DFT results

HSE06 hybrid DFT gives the (100) surface of mercury zinc sulfide Hg$_2$Zn$_3$S$_5$ (Imm2, No. 44) (5.9-Å-thick slab) an E$_{vac}$ − E$_{VBM}$ of 6.48 eV.
PBEsol+SOC gives the iron indium nitride Fe$_7$InN$_2$ (Fm$\bar{3}$m, No. 225) a N(E) within ~0.4 eV of E$_F$ of 1.092 states/eV per atom, a maximum spin magnetic moment on a single atom of 2.985 μ_B and a maximum on-site orbital magnetic moment (absolute value) of 0.107 μ_B.
DFT (PBEsol) predicts that the intermetallic IrCo$_2$Ag(11$\bar{2}$0) surface (R$\bar{3}$m, No. 166) (4.0-Å-thick slab) has a N(E) within ~0.2 eV of E$_F$ of 1.065 states/eV per atom, a near-E$_F$ spin polarization of -37.54 % and a maximum spin magnetic moment on a single atom of 1.911 μ_B.
HSE06 hybrid DFT gives a Ta dopant on a Cr site (TaCr) (site 3 of 3) in barium chromium oxide Ba$_5$Cr$_5$O$_{14}$ (P$\bar{3}$m1, No. 164) (1 out of 5) (remark: not the ground state; doubtful: the run may have ended in a false, metastable or unconverged electronic or spin state) a calculated largest eigenvalue gap in the neighborhood of the Fermi level of 2.631 eV, a calculated gap between the highest occupied and lowest unoccupied levels of 2.631 eV and a total spin magnetic moment of the cell of 9 μ_B.